Formula  Space group  Case  Theory  Result
Sr3Zn2Sc2As2O5  I4/mmm  (105) surface  r2SCAN  surface energy 0.8 J/m2
orthorhombic Na2Ge2O5 (sodium digermanate)  Pbca  (010) face  r2SCAN  ionization potential 4.7 eV
orthorhombic ScAlTiO5  Pnma  point defect Be_{Al}  the study of a defect (r2SCAN, against HSE06's band edges, with one trapped carrier's self-interaction removed)  dopant's formation energy in mid-gap 2.03 eV
cubic Ti6Nb21C26  Fm-3m  -  r2SCAN  bulk modulus 287 GPa